Task: estimate the HSE06 result for Fe2Ni9Ge [P4/mmm].
Answer: magnetic moment per atom 1.17 μ_B/atom

Task: estimate the TASK result for FeBaGeO$_6$ [P312, trigonal].
Answer: magnetic moment per atom 0.22 μ_B/atom